Simulation summary

At the DFT (r2SCAN) level, Co2Mn3S8 [C2/m] shows a hull distance of 56 meV/atom, an E_coh per atom of 3.97 eV per atom and a mass density of 3.90 g/cm3.
At the hybrid DFT (HSE06) level, monoclinic ordered Tl2Te0.5Se0.5 [P21/m, monoclinic] shows a calculated band gap of 0.7 eV.
According to r2SCAN shifted to the HSE06 gap, Na4Al3Ge3O12Br [P-43n] has a direct-transition absorption onset at α = 10 × 10⁴ cm⁻¹ of 6.65 eV, a direct contribution to the absorption coefficient at 589 nm of 0.00 per μm and a limiting efficiency of a 0.5-micrometre-thick solar cell based on the direct absorption spectrum of 0.0 %.
At the DFT (r2SCAN) level, rhombohedral GaNiMgSr [R3m, rhombohedral] shows a density of states at the Fermi level of 0.51 per eV per atom.
At the DFT (r2SCAN) level, Sc4Cu3Ag [P4/mmm] shows a shear modulus of 41.7 GPa, a Young's modulus E of 109 GPa, a Poisson's ratio (μ) of 0.31, a mass density of 5.61 g/cm3, an incompressibility K of 93.7 GPa and an A^U of 0.26.
At the r2SCAN + SOC level, monoclinic Ac2SbH3 [C2/m, monoclinic] shows a spin-orbit-induced spin splitting in the valence band of 0.00 meV, a coefficient α of the SOC-induced valence-band spin splitting of 0.00 eV Å, a conduction-band spin splitting Δ_c of 0.00 meV and a conduction band spin splitting parameter α_c of 0.00 eV Å.
According to DFT (r2SCAN), the 99Ru Mössbauer spectrum of orthorhombic RuZrGe2 [Pbam, orthorhombic] has a site-averaged isomer shift δ_IS (rel. to Ru metal) of -0.47 mm/s.
According to r2SCAN+rVV10, tetragonal MnGeAsO [P4/nmm, tetragonal] has a real permittivity ε′ at 633 nm of 6.6 and an optical dielectric constant (imaginary part, 633 nm) of 8.1.